crystal; method; d_min(C–Rh), adsorbate C to surface Rh [Å]; d_min(N–Rh), adsorbate N to surface Rh [Å]; carbon–carbon bond length in the adsorbate [Å]; d(C–N) in the adsorbate [Å]
CH3CNHCH3 on the (111) surface of rhodium; rev-vdW-DF2; 2.05; 2.11; 1.51; 1.48